DFT results

Crystal	System	Method	Remark	Stable defect charge at E<sub>F</sub> − E<sub>V</sub> = 0, with E<sub>V</sub> that of Si<sub>0.75</sub>Ge<sub>0.25</sub> [e]	Stable charge state for the Fermi level at the Si<sub>0.75</sub>Ge<sub>0.25</sub> conduction band minimum [e]
a Si dangling bond (backed by two Si and one O) with added S near the interface of SiO2 on Si0.75Ge0.25(001) strained to Si	0.8 Å into the Si0.75Ge0.25 from interface 2	HISS	one site in one model; shallow levels aren't counted; a lower structure may be missing; the passivant also bonds to other atoms	1	-1
Te on Si's site near the interface of pseudomorphic Si0.75Ge0.25 on Si(001)	2.0 Å into the Si from interface 1, at a site bonded to 4 Si	HSE06	one site in one model; shallow levels aren't counted	2	0.00